crystal & case & theory & remark & result \\
\hline
dried amorphous SiO2, with strained, exposed Si and 1.4 free OH per nm² & reaction C4H9S* → C4H8 + SH* at a full inhibitor layer of butanethiol (bound by BuSH → C4H9S* + H*; 0.7 per nm²), 1.45 nm² cell & transition-state theory on ωB97M-V//r²SCAN+rVV10 & r2SCAN+rVV10 missed its lab check on layers' densities and losses; one patch of a glass that a learned potential made; the slab has a lower form & log10 of the net rate per site in s⁻¹ at 150 °C, ignoring competing reactions -15.1; log10 of the net rate per site in s⁻¹ at 250 °C, ignoring competing reactions -9.5; log10 of the net rate per site in s⁻¹ at 350 °C, ignoring competing reactions -5.7; log10 of the net rate per site in s⁻¹ at 450 °C, ignoring competing reactions -2.9 \\
Ru (0001), bare & reaction SiMe3(OMe) → SiMe3* + OMe* (SiMe3(OMe) = methoxytrimethylsilane), surface cell area 1.01 nm², p = 10 Pa & transition-state theory on rev-vdW-DF2//r²SCAN+rVV10 & this method missed its lab check on sticking probabilities; crowded by its periodic images; from a constrained structure, not a true saddle; the product can fall back, so it assumes a further step that takes 1 s; with estimated vibrations & log10 of the net rate per site in s⁻¹ at 150 °C, ignoring competing reactions -1.7; log10 of the net rate per site in s⁻¹ at 250 °C, ignoring competing reactions -4.2; log10 of the net rate per site in s⁻¹ at 350 °C, ignoring competing reactions -5.9; log10 of the net rate per site in s⁻¹ at 450 °C, ignoring competing reactions -7.0 \\
non-crystalline Si$_{3}$N$_{4}$ with 4.3 surface NH$_{2}$ and 4.3 surface NH per square nanometer & reaction Mo(cht)(CO)3 → Mo(cht)(CO)2* + CO (Mo(cht)(CO)3 = tricarbonyl(cycloheptatriene)molybdenum) at a full inhibitor layer of acetylacetone (enol) (bound by Hacac + NH2* → C5H7O2* + NH3; 3.4 per nm²), less one molecule per cell,, surface cell area 1.16 nm², p = 10 Pa & transition-state theory on r²SCAN+rVV10 & not checked against measurements; from a constrained structure, not a true saddle; its edge-sharing tetrahedra may be unusually reactive; one patch of a glass that a learned potential made; the separated products may be too high; the slab has a lower form; with estimated vibrations & log10 of the net rate per site in s⁻¹ at 150 °C, ignoring competing reactions -29.3; log10 of the net rate per site in s⁻¹ at 250 °C, ignoring competing reactions -24.1; log10 of the net rate per site in s⁻¹ at 350 °C, ignoring competing reactions -20.5 \\